Simulation summary

Na2PuZrTe4 (sodium plutonium zirconium telluride) (No. 10); r²SCAN+rVV10; electron occupation of the 6d subshell per plutonium atom 2.2; electron occupation of the 5f subshell per plutonium atom 5.5; mean energy of the filled plutonium 5f states measured from the Fermi level -1.00 eV; electron occupation of the 4d subshell per zirconium atom 2.8; mean energy of the filled zirconium 4d states measured from the Fermi level -2.82 eV; electron occupation of the 5s subshell per tellurium atom 1.7
Na2BaAl4Si4O16 (No. 45); DFT (r2SCAN); electron occupation of the 2p subshell per oxygen atom 5.2; occupied O 2p band center relative to the valence band maximum -2.17 eV
Yb3Re2O10 (C2/m); DFT (r2SCAN); electron occupation of the 5d subshell per ytterbium atom 0.9; mean energy of the filled ytterbium 5d states measured from the Fermi level -5.11 eV; electron occupation of the 4f subshell per ytterbium atom 13.3; mean energy of the filled ytterbium 4f states measured from the Fermi level -1.46 eV; electron occupation of the 5d subshell per rhenium atom 4.1; mean energy of the filled rhenium 5d states measured from the Fermi level -6.45 eV
YbPtAl (Pnma); DFT (r2SCAN); electron occupation of the 5d subshell per ytterbium atom 1.9; mean energy of the filled ytterbium 5d states measured from the Fermi level -3.40 eV; electron occupation of the 4f subshell per ytterbium atom 13.7; mean energy of the filled ytterbium 4f states measured from the Fermi level -0.34 eV; electron occupation of the 5d subshell per platinum atom 9.0; mean energy of the filled platinum 5d states measured from the Fermi level -3.84 eV
intermetallic TmAgSn (No. 186); DFT (r2SCAN); electron occupation of the 5p subshell per tin atom 3.3; mean energy of the filled tin 5p states measured from the Fermi level -2.80 eV
La8RuGe2 (lanthanum ruthenium germanide) (No. 12); DFT (r2SCAN); electron occupation of the 4s subshell per germanium atom 1.4; mean energy of the filled germanium 4s states measured from the Fermi level -7.92 eV; electron occupation of the 4p subshell per germanium atom 2.9; mean energy of the filled germanium 4p states measured from the Fermi level -1.83 eV
LaCH (No. 12); DFT (r2SCAN); electron occupation of the 1s subshell per hydrogen atom 1.2; mean energy of the filled hydrogen 1s states measured from the Fermi level -3.87 eV
Ta4Co5Sb5 (tantalum cobalt antimonide) (No. 82); DFT (r2SCAN); electron occupation of the 5p subshell per antimony atom 3.6; occupied Sb 5p band center relative to the valence band maximum -3.47 eV
intermetallic Y3Cu2Ga3 (No. 63); DFT (r2SCAN); electron occupation of the 4d subshell per yttrium atom 2.0; mean energy of the filled yttrium 4d states measured from the Fermi level -2.05 eV; electron occupation of the 3d subshell per copper atom 9.7; mean energy of the filled copper 3d states measured from the Fermi level -3.21 eV; electron occupation of the 4s subshell per gallium atom 1.2; mean energy of the filled gallium 4s states measured from the Fermi level -6.38 eV
KEuCr2O8 (C2/m); DFT (r2SCAN); electron occupation of the 3p subshell per potassium atom 6.0; occupied K 3p band center relative to the valence band maximum -10.99 eV; electron occupation of the 5d subshell per europium atom 1.1; occupied Eu 5d band center relative to the valence band maximum -2.96 eV; electron occupation of the 4f subshell per europium atom 6.2; occupied Eu 4f band center relative to the valence band maximum -0.78 eV
LiPmSe2 (lithium promethium selenide) (No. 166); DFT (r2SCAN); electron occupation of the 5d subshell per promethium atom 1.8; electron occupation of the 4p subshell per selenium atom 4.8; occupied Se 4p band center relative to the valence band maximum -1.78 eV
ordered Cs0.5Rb0.5SeH (No. 6); r²SCAN+rVV10; electron occupation of the 4p subshell per selenium atom 4.9; occupied Se 4p band center relative to the valence band maximum -1.17 eV